Calculated properties

C$_{10}$H$_{10}$Cl$_6$N$_2$O$_2$U (P$\bar{1}$)
functional: r2SCAN+rVV10
bulk/shear modulus ratio: 3.05
longitudinal acoustic velocity: 2.86 km s⁻¹
shear wave velocity: 1.37 km s⁻¹
Debye-averaged speed of sound: 1.54 km s⁻¹
θ$_{Debye}$: 189 K
amorphous limit of the lattice thermal conductivity: 0.53 W/m·K

Sc$_3$VRu$_4$ (R$\bar{3}$m)
functional: DFT-r2SCAN
remark: metallic, and in good metals electrons carry most of the heat
bulk/shear modulus ratio: 2.21
longitudinal acoustic velocity: 5.99 km s⁻¹
shear wave velocity: 3.18 km s⁻¹
Debye-averaged speed of sound: 3.55 km s⁻¹
θ$_{Debye}$: 425 K
amorphous limit of the lattice thermal conductivity: 1.1 W/m·K